Computed values

At the r2SCAN meta-GGA level, a free-standing 2.96 nm thick (100) film of TiN in Fm-3m (14 atomic layers, 300 K, current along [011]) (remark: not checked against measurements) shows a ballistic conductance per unit width at E − EF = -0.2 eV of 42.8 G₀/nm, a ballistic conductance per unit width at E − EF = -0.1 eV of 43.8 G₀/nm, a ballistic conductance per unit width at E − EF = +0.1 eV of 47.4 G₀/nm and a ballistic conductance per unit width at E − EF = +0.2 eV of 49.2 G₀/nm. According to transition-state theory on optB88-vdW//r2SCAN+rVV10, the reaction Ru(EtCp)2 → C14H17Ru* + H* (by C-H scission; Ru(EtCp)2 = bis(ethylcyclopentadienyl)ruthenium) at a full inhibitor layer of ethanol (bound by EtOH → C2H5O* + ½ H2; 4.7 per nm²) on bare copper(111) (surface cell area 1.48 nm², p = 10 Pa) (remark: not checked against measurements; an unconfirmed saddle; assumes that the H is carried off; the inhibitors move aside, over an unknown barrier; with estimated vibrations) has a log10(r_net / s⁻¹) per site at 150 °C, competing reactions neglected of -11.8, a log10(r_net / s⁻¹) per site at 250 °C, competing reactions neglected of -9.7 and a log10(r_net / s⁻¹) per site at 350 °C, competing reactions neglected of -8.2. At the ωB97X-D3(BJ) level, the gas-phase protolysis Mo(N(CH3)2)4 + CH3OH → Mo(N(CH3)2)3(CH3O) + HN(CH3)2 shows a reacting Mo-N bond length in reactant 1 of 1.93 Å, a Mayer's bond order for the reacting molybdenum-nitrogen bond in the first-listed reactant of 0.96, a Hirshfeld atomic charge on molybdenum in reactant 1 of 0.64 e, a separation between the H and O atoms of the second reactant's reacting bond of 0.96 Å and a second-reactant Mayer bond order for the H–O bond that undergoes reaction of 0.98. At the transition-state theory on rev-vdW-DF2//r2SCAN+rVV10 level, the reaction O-H* + Hf(NMe2)4 → O-Hf(NMe2)3* + HNMe2 (Hf(NMe2)4 = tetrakis(dimethylamido)hafnium) at a full inhibitor layer of bis(dimethylamino)dimethylsilane (bound by SiMe2(NMe2)2 + H* → SiC4H12N* + C2H7N; 3.1 per nm²), less one molecule per cell, on amorphous Ta2O5 with 4.7 OH per 100 Å² of surface (surface cell area 1.27 nm², p = 10 Pa) (remark: not checked against measurements; from a constrained structure, not a true saddle; one patch of a glass that a learned potential made; the slab has a lower form; with estimated vibrations) shows an Arrhenius activation energy Ea with the adsorbed state as initial state, T = 250 °C of 0.43 eV, a log10(k/s⁻¹) from the adsorbed state at 250 °C of 4.3, a log10 of the rate constant of the reverse reaction in s⁻¹ at 250 °C of 6.9 and a log10 of the reaction probability per impingement at T = 250 °C of -9.6. According to PBEsol ΔSCF on r2SCAN+rVV10 geometries, a surface O atom (bonded to H and Si, and to Hf of the adsorbate; level with the adsorbate-free surface's top heavy atom) beside the adsorbed product of the step O-HfCl3* + iPrOH → O-HfCl2(OiPr)* + HCl (earlier: HfCl4 binds at O-H and loses Cl as HCl) on OH-terminated α-cristobalite SiO2(101) bearing 4.9 single Si–OH groups per square nanometer (adsorbate coverage of 0.61 per nm²) (remark: its lab check passed, but had no case like this; the product may have lower forms) has an EB(O 1s) (adsorbate-free surface E_vac = 0, calibrated to one experimental line) of 539.13 eV and a binding energy offset of the oxygen 1s photoemission peak from the substrate's own peak of 1.19 eV. At the r2SCAN meta-GGA level, interstitial H next to interstitial H in HfZrO4 in Pc (polar orthorhombic phase, Hf and Zr in alternate (001) planes, charge 0, C1 symmetry, local vibrational mode: the 3rd highest of 4, mainly a rattling of the whole H2 molecule) shows a fraction of the mode's kinetic energy on one of the two H atoms of the defect of 0.84 and a proportion of the vibrational mode's kinetic energy carried by the other atom of the defect's H pair of 0.10. At the transition-state theory on r2SCAN+rVV10 level, MoCl5 adsorbed on a full inhibitor layer of methanethiol (bound by MeSH → CH3S* + ½ H2; 8.1 per nm²) on bare tungsten(110) (surface cell area 1.48 nm², p = 10 Pa) (remark: not checked against measurements; each molecule is taken to wait as the bound ion; the adsorbed precursor is ionized, so this holds only at about one per cell; with estimated vibrations) shows a lg θeq for molecular adsorption at 400 °C, with no reactions considered of 0.0. At the r2SCAN meta-GGA level, an O atom (bonded to 1 Ga and 3 Zn; 3.18 Å from the defect) at interstitial H (charge -1; as a hydroxyl; nearest metals Zn at 2.3 Å, Zn at 2.4 Å, Ga at 2.5 Å, Zn at 2.5 Å and Zn at 2.6 Å) in amorphous gallium zinc oxide with an atomic Ga:Zn ratio of 1:5 (remark: such values missed their lab check; a learned potential made the glass; it may ionize in a larger cell; metals trap two of the electrons, and in HSE06 such forms are almost never as stable as charge +1; includes a lasting rearrangement of the glass) shows a C_Q (e²qQ/h) of ¹⁷O of -3.44 MHz and a quadrupolar asymmetry parameter ηQ of 0.74.